pristine Cu(111), reaction C2H5S2* → C2H4S + SH* at a full inhibitor layer of 1,2-ethanedithiol (bound by ethanedithiol → C2H5S2* + ½ H2; 6.1 per nm²), 1.48 nm² supercell
functional: r²SCAN+rVV10
remark: this method missed its lab check on layers' densities and losses
reaction energy to the adsorbed products: 1.04 eV
ΔE_rxn to the separated products: 1.53 eV
desorption energy of the gaseous by-product: 0.49 eV

(101) face of α-cristobalite (SiO2) bearing 4.9 chlorine atoms per square nanometer, reaction RuO4 → RuO4 (which only trades O with the surface, and is left with no bond to it), 1.63 nm² supercell
functional: r²SCAN+rVV10
remark: not checked against measurements; a product has no bond to the surface, and might desorb; other bonds change too
reaction energy from the separated reactants to the adsorbed products: -0.35 eV

amorphous HfO2 with 6.7 × 10¹⁴ F atoms/cm², reaction F* + Hf(NEtMe)4 → NEtMe* + HfF(NEtMe)3 (Hf(NEtMe)4 = tetrakis(ethylmethylamido)hafnium), 1.19 nm² supercell
functional: ωB97M-V//r²SCAN+rVV10
remark: not checked against measurements; one patch of a glass that a learned potential made; the slab has a lower form
reaction energy from the separated reactants to the adsorbed products: -2.67 eV
reaction energy from the separated reactants to the separated products: -0.33 eV
desorption energy of the gaseous by-product: 2.33 eV

pristine TiN(100), reaction [C6H6N]* + GaCl3 → Cl* + [C6H6N]GaCl2 at a full inhibitor layer of aniline (bound by aniline → C6H6N* + ½ H2; 4.5 per nm²), 1.78 nm² supercell
functional: rev-vdW-DF2//r²SCAN+rVV10
remark: not checked against measurements
reaction energy from the separated reactants to the adsorbed products: 0.38 eV
reaction energy from the separated reactants to the separated products: 0.57 eV